Within PBEsol, a neutral carbon vacancy (VC) (site 3 of 3) in TaNbCN (P3m1) (calculated in a cell of 48 atoms) is found to have a density of states within about 0.4 eV of the Fermi level of 0.380 states/eV per atom.
The (101̄0) surface plane of La₂CrAl₃ (P6₃/mmc) (4.9 Å thick film) was studied in PBEsol, where its magnetic moment equals 0.4 μB/atom.